{"compound": "AgSb2Te4", "space_group": "R-3m", "system": "free-standing 2D crystal, 1 layer thick", "method": "r2SCAN+D3(BJ)", "formation energy from the elements [eV atom⁻¹]": -0.1}
{"compound": "Pt2Co5", "space_group": "C2/m", "method": "HSE06 hybrid DFT", "remark": "doubtful: it includes the strain energy of another functional's geometry", "formation energy from the elements [eV atom⁻¹]": -0.3}
{"compound": "Ni3CuSn3", "space_group": "Cm", "method": "r2SCAN meta-GGA", "formation energy from the elements [eV atom⁻¹]": 0.0}
{"compound": "TaZrHfTiSe8", "space_group": "Cm", "method": "MS-B86bl", "remark": "doubtful: it includes the strain energy of another functional's geometry", "formation energy from the elements [eV atom⁻¹]": -1.1}